DFT results

Ti substituting for Si at the metastable form of the coincidence interface of C54 TiSi2(001) with N-terminated wurtzite AlN(000-1), one antisite defect in every 0.79 nm², 4:9 surface cells coincident, 0.1° twist, AlN lattice strained by 2.5% and 1.9%, axes ordered from a (shortest) to c (longest) by r2SCAN (remark: not checked against measurements; an idealized interface, with no sites tried inside the AlN; the clean interface may be only metastable; the fracture surfaces are metastable; the conductor would break within itself first) => antisite segregation energy to the free TiSi2 fracture surface relative to a substitutional site in bulk TiSi2 (negative if bound) -1.40 eV
S substituting for Si at the coincidence interface of C54 TiSi2(001) with bcc Ta(110), solute areal density 1/(1.18 nm²), lattice-matched with 6:15 surface cells at a relative rotation of 10.7°, Ta lattice strained 1.6% and 0.2%, lattice parameters ordered a < b < c by r2SCAN (remark: not checked against measurements; an idealized interface, with no sites tried inside the Ta; the conductor would break within itself first) => free-surface segregation energy (substitutional, bulk TiSi2 reference, solute on the TiSi2 fracture face, negative = binding) -1.75 eV
atom of sulfur in place of silicon at the coherent boundary between the (001) face of C54 TiSi2 and the O-terminated (0001) face of α-quartz SiO2, solute coverage of one atom per 0.59 nm², surface unit cells matched 1:1, relative rotation 0.1°, -2.9% and -3.4% strain on SiO2, a < b < c setting by r2SCAN (remark: not checked against measurements; an idealized interface, with no sites tried inside the SiO2; the host has moments that may be an artifact; the conductor would break within itself first; the fracture surfaces are metastable; the bare oxygen-rich face may have a lower form) => free-surface segregation energy (substitutional, bulk TiSi2 reference, solute on the TiSi2 fracture face, negative = binding) -2.47 eV
Sb substituting for Si at the coincidence interface of C54 TiSi2(001) with Ru(0001), one solute atom per 0.79 nm², matched at 1:3 surface cells, rotated by 29.9°, Ru strained by 2% and 1.4%, with a the shortest axis and c the longest by r2SCAN (remark: not checked against measurements; an idealized interface, with no sites tried inside the Ru; the conductor would break within itself first) => free-surface segregation energy (substitutional, bulk TiSi2 reference, solute on the TiSi2 fracture face, negative = binding) -1.62 eV